{"formula": "reaction Ir(EtCp)(cod)* + H* → Ir(cod)* + EtCpH* on Ir(211) precovered with 5.5 H per nm²", "case": "1.82 nm² cell, EtCpH: 1-ethylcyclopentadiene, cod: 1,5-cyclooctadiene", "xc": "r2SCAN+rVV10//rev-vdW-DF2", "remark": "the same calculation in rev-vdW-DF2 missed its lab check on clean surfaces' barriers; an adsorbate's ring lies on the surface, and has nearly left its metal; the barrier may be far too high, as the path may not begin at the reactant's lowest pose; the barrier may be too low, as DFT didn't follow the whole path; only an estimate, as no saddle converged", "Ea relative to separately adsorbed reactants [eV]": 2.98}
{"formula": "the reaction Ru(EtCp)(dmpd)* + O* → Ru(EtCp)* + CH3C(CH2)CHC(CH3)CH2O* on Ru(0001) precovered with 5.0 O per nm²", "case": "1.59 nm² cell, dmpd: 2,4-dimethylpentadienyl", "xc": "r2SCAN+rVV10//rev-vdW-DF2", "remark": "the same calculation in rev-vdW-DF2 missed its lab check on clean surfaces' barriers; the path may rise further; only an estimate, as no saddle converged", "Ea relative to separately adsorbed reactants [eV]": 3.08}
{"formula": "elementary step Al(C2H5)3Cl* + NiCl* → Al(C2H5)2Cl* + Ni(C2H5)Cl* on Al-terminated NiAl(100)", "xc": "optB88-vdW//rev-vdW-DF2", "remark": "the same calculation in rev-vdW-DF2 missed its lab check; the saddle is only one stage's, and another may be higher; DFT didn't follow the whole path", "Ea relative to separately adsorbed reactants [eV]": 0.62}
{"formula": "reaction Rh(MeCp)(chd)* + O* → Rh(cyclo[C(CH2)CHCHCHCH])(chd)* + OH* on Rh(100)", "case": "chd: 1,3-cyclohexadiene", "xc": "rev-vdW-DF2", "remark": "this method missed its lab check; an adsorbed state has a lower form, perhaps behind a barrier", "Ea relative to separately adsorbed reactants [eV]": 0.73}
{"formula": "surface reaction MoOCl4* + SiI3* → MoOCl3* + SiClI3* on the Si-terminated (10-11) surface of hexagonal MoSi2", "xc": "r2SCAN+rVV10//rev-vdW-DF2", "remark": "the same calculation in rev-vdW-DF2 missed its lab check; the surface itself rearranges; an adsorbate has partly split; the path may rise further; only an estimate, as no saddle converged; further bonds break past the saddle", "Ea relative to separately adsorbed reactants [eV]": 2.16}
{"formula": "ALD surface step MoBr4* + Al* → MoBr3* + AlBr* on Mo(110) with 14.3 nm⁻² of preadsorbed Al", "case": "supercell area of 1.12 nm²", "xc": "RPBE//rev-vdW-DF2", "remark": "it may split as it lands", "Ea relative to separately adsorbed reactants [eV]": 0.31}